Computed values

Formula	Symmetry	Theory	Average Bader volume per La atom [Å3]	Average Bader volume per Ge atom [Å3]	Average Bader volume per W atom [Å3]	Average Bader volume per O atom [Å3]
La<sub>2</sub>GeWO<sub>8</sub>	I-4, No. 82	r2SCAN	17.6	7.6	10.0	13.9